Calculated properties

Crystal & Symmetry & System & Functional & Remark & Result \\
\hline
reaction CuCl(NH₂)(g) → CuCl(g) + NH₂(g) & - & - & B2GP-PLYP-D3(BJ)//ωB97X-D3(BJ) & not checked against measurements; the double hybrid and the other functionals disagree & bond dissociation energy D_0 1.50 eV \\
amorphous gallium zinc oxide with an atomic Ga:Zn ratio of 1:5 & - & Zn atom (bonded to 4 O; 2.50 Å from the defect) at interstitial H (charge -1; as a hydroxyl; nearest metals Zn at 2.5 Å, Zn at 2.6 Å, Zn at 2.7 Å, Zn at 3.0 Å and Zn at 3.0 Å) & r2SCAN & not checked against measurements; a learned potential made the glass; it may ionize in a larger cell; metals trap two of the electrons, and in HSE06 such forms are almost never as stable as charge +1; without the cell's charged background, about 0.2 eV higher per unit of positive charge; with the core hole its sign may differ & Zn 1s binding energy shift in the initial-state approximation, relative to the Zn mean in the pristine film 0.25 eV; change in the atom's initial-state Zn 1s binding energy on introducing the defect 0.12 eV \\
dissociation of adsorbed Al(CH₃)ClF into Al(CH₃)Cl* and F* on Al-terminated RuAl(100) & - & - & optB88-vdW//rev-vdW-DF2 & this method puts whole depositions too far uphill & reaction energy for separately adsorbed reactants and products 0.73 eV \\
single NbOCl₂ sheet adopting the NbOI₂ crystal structure & - & relaxed from an initially polar configuration at a biaxial strain of -4% & LDA & not checked against measurements; it has no polar well & E_VBM − E_vac (top side) -6.049 eV; E_C − E_vac,top -5.531 eV \\
otherwise H-covered Si0.75Ge0.25(001)-2×1, strained to the lattice of Si (−1.0%) & - & reaction Ge2H6(g) → GeH3* + GeH3* (dissociative adsorption) at the two atoms of one dimer (bare Si and bare Si), 2.36 nm² cell & r2SCAN+rVV10 & one random arrangement of the alloy & smaller of the two new germanium–silicon bond lengths in the product structure 2.37 angstrom; final-state Ge–Si bond length (longer of the two bonds formed) 2.37 angstrom \\
dimerized Si(100) (2×1) with a monolayer of Cl, one on each dimer atom & - & O atom (in O4Ru; bonded to Ru, and to 2 Si of the surface; O-Ru 2.26 Å, O-surface Si 1.65 to 1.72 Å; one of 2 alike) of reacted RuO4 (split into Ru (on Si) and 4 × O (on Si)), coverage = 0.85/nm2 & HSE06 ΔSCF on r2SCAN+rVV10 geometries & not checked against measurements; other products may be lower; less sure, as electrons probably drifted into a level that the hole pulls down & E_B(O 1s) − E_B(O 1s, O bonded to Ru in RuO₄ gas) -2.04 eV \\
Cl* on hcp Ru(0001), one adsorbate per cell & - & surface area per cell: 101 Å² & r2SCAN & - & mean length of the Ru–Cl bonds joining the added atoms to the substrate 2.48 angstrom \\
non-crystalline Si₃N₄ with 4.3 surface NH₂ and 4.3 surface NH per square nanometer & - & tricarbonyl(trimethylenemethane)ruthenium adsorbed on a full inhibitor layer of benzotriazole (bound by benzotriazole + NH2* → C6H4N3* + NH3; 3.4 per nm²), 1.16 nm² periodic slab, gas held at 10 Pa & transition-state theory on r2SCAN+rVV10 & not checked against measurements; one patch of a glass that a learned potential made; the slab has a lower form; with estimated vibrations & log10 of the equilibrium fractional coverage by the intact molecule at 250 °C, ignoring reactions -8.6 \\
gaseous BH(NHMe)2 & - & name: bis(methylamino)borane & PBE0-D3(BJ)//ωB97X-D3(BJ) & not checked against measurements & IE_ad 8.01 eV \\
amorphous In-Ga-Zn oxide (In:Ga:Zn = 2:1:1) & - & Zn atom (bonded to 4 O; 3.81 Å from the defect) at interstitial H (charge -1; as H on metal; nearest metals Zn at 1.6 Å, In at 2.1 Å, Ga at 2.7 Å, Zn at 2.8 Å and In at 3.2 Å) & HSE06 on r2SCAN geometries & such values missed their lab check; a learned potential made the glass; usually not the lowest form at this charge & C_Q (e²qQ/h) of ⁶⁷Zn -40.8 MHz \\
OH-terminated amorphous SiO₂ (4.1 OH nm⁻²) & - & pinacolborane adsorbed, 1.45 nm² periodic slab, gas held at 10 Pa & transition-state theory on HSE06-D3(BJ)//r2SCAN+rVV10 & not checked against measurements; one patch of a glass that a learned potential made; the slab has a lower form & log10 of the equilibrium fractional coverage by the intact molecule at 250 °C, ignoring reactions -3.7 \\
rutile TiO2 with 1 In for Ti and 1 V for Ti in 8 formula units & - & lowest arrangement found, stress-free, space group P1 & r2SCAN+rVV10 & not checked against measurements & effective coordination number (ECN) of vanadium 4.2; greatest distance of any V atom from its ideal site 0.31 angstrom; ⟨In–X⟩ bond length 2.117 angstrom; d_min of In bonds 2.070 angstrom; effective coordination number (ECN) of indium 5.9; greatest distance of any In atom from its ideal site 0.03 angstrom \\
isolated hafnium adatom on an unsupported 2H-WSe₂ monolayer & - & - & r2SCAN+rVV10 & - & favored charge state with the Fermi energy at the gap centre 1 e \\
aqueous-phase hydrolysis of the Ga-P linkage by water in the Ga(OH)₂(H₂O)-PH₂ cluster representing GaP & - & no further explicit waters, etchant at 1 mol/L, hydrolysis & DLPNO-CCSD(T)/CBS//B3LYP-D4 plus ωB97M-V/SMD solvation & this method missed its lab check; the metal has fewer neighbors than in many solids, so may react far more easily than its film; the metal may hold too few waters; ωB97M-V's barriers on metals are below measured ones & Gibbs energy of activation at 25 °C taken as the largest increase from the reactants or any preceding minimum 92.4 kJ mol⁻¹; common logarithm of the transition-state theory (TST) rate per bond per second in pure water at 25 °C -3.4 \\
adsorbed aluminum cluster of 4 atoms on the clean Ta-terminated θ-TaN(0001) surface & - & not reacted with the substrate & PBEsol & the same calculation in r2SCAN+rVV10 missed its lab check; a larger cell may hold a lower, longer shape & energy of the heaped or upright form less the flat-lying form 1.65 eV \\
alpha-AlF₃ & #167 & cobalt interstitial & r2SCAN & a lower state may be missing & number of unpaired electrons in the +2 charge state 3; number of unpaired electrons in the +1 charge state 2; number of unpaired electrons in the -1 charge state 2; number of unpaired electrons in the -2 charge state 1; on-site magnetic moment of Co in the +2 charge state, integrated over the PAW sphere 2.77 μ_B; on-site magnetic moment of Co in the +1 charge state, integrated over the PAW sphere 1.92 μ_B \\
W(110) with 5.3 Cl/nm² on the terrace & - & etch step *WOCl3 + *Cl → WOCl4(g) (the W is an adatom, and takes Cl from the terrace), 1.13 nm^2 surface supercell & rev-vdW-DF2//r2SCAN+rVV10 & not checked against measurements & activation energy 0.71 eV; reverse reaction barrier with an intermediate as the initial state 0.16 eV; effective barrier including desorption, defined as the largest rise from any state to a later state 4.78 eV \\
alpha-Al₂O₃ & - & substitutional antimony impurity at the aluminum site, spin magnetic moments of 0 and 1 μB in charge states +2 and +1, respectively & HSE06 & one charge is never the lowest (negative U) & transition level ε(2+/+) measured from the VBM 4.36 eV; transition level ε(2+/+) measured down from the CBM 3.75 eV \\
gaseous RuFCl & - & name: chlorofluororuthenium & ωB97X-D3(BJ) & - & Ru–F distance 1.883 angstrom; Ru–Cl distance 2.232 angstrom; bond angle ∠(Cl–Ru–F) 180 deg \\
hydroxylated (0001) surface of hexagonal La₂O₃ with 10.0 OH groups per nm² & - & C atom (in C6H16HfN2; bonded to 3 H and N; one of 2 alike) of the adsorbed product of the step O-H* + O-Hf(NEtMe)3* → (O)2Hf(NEtMe)2* + HNEtMe (earlier: Hf(NEtMe)4 binds at O-H and loses NEtMe as HNEtMe), coverage = 0.83/nm2 & r2SCAN ΔSCF on r2SCAN+rVV10 geometries & not checked against measurements; one of several forms of this termination; the surface is metastable, as it has a lower form; the product may have lower forms & C 1s binding energy shift excluding final-state screening, with respect to C bonded to 3 H and N in gas-phase TEMAHf -0.91 eV \\
thermal ALD of Rh on the Rh(211) surface from alternating pulses of [RhCl(PF₃)₂]2 and Si₂H₆ & - & doses: 10 Pa for 2 s then 100 Pa for 10 s, with 5 s purges & a mean-field microkinetic model on optB88-vdW//rev-vdW-DF2 (worse than guessing on published processes) & this model missed its lab check; every site acts as a step edge in the model; some by-products' volatility is assumed; saturation is unsure, as dense layers rebuild the surface; unlimited, CVD-like growth from an endless supply of gas, with solid Rh2P favoured & net growth per cycle (GPC) of Rh at 300 °C 64 atoms/nm²; net growth per cycle (GPC) of Rh at 400 °C 78 atoms/nm² \\
gaseous SePh2 & - & - & PBE0-D3(BJ) & - & d_Se-C (central atom-ligand bond) 1.911 angstrom; IAO net atomic charge on the central selenium atom 0.21 e; atoms-in-molecules (AIM) charge of the central Se atom 0.28 e \\
Ta & Im-3m & in shear on (112) along [11-1], other stresses relaxed & r2SCAN & - & interatomic distance of the Ta-Ta neighbours stretched most by the load at 24.5% strain in shear 3.540 angstrom; interatomic distance of the Ta-Ta neighbours stretched most by the load at 28% strain in shear 3.573 angstrom; interatomic distance of the Ta-Ta neighbours stretched most by the load at 31.5% strain in shear 3.609 angstrom; interatomic distance of the Ta-Ta neighbours stretched most by the load at 35% strain in shear 3.645 angstrom; interatomic distance of the Ta-Ta neighbours stretched most by the load at 38.5% strain in shear 3.680 angstrom; interatomic distance of the Ta-Ta neighbours stretched most by the load at 42% strain in shear 3.715 angstrom \\
one Hf adatom on free-standing monolayer 1H-MoS₂ with a 21.8° pentagon-heptagon tilt boundary containing Mo-Mo bonds & - & as-landed position, N_sheet = 120 with PBC & r2SCAN+rVV10 & the cell has a second, opposite boundary & HOMO energy relative to the vacuum level on the atom's side -5.27 eV; bottom empty electronic level, measured from the vacuum level on the side where the atom sits -4.99 eV \\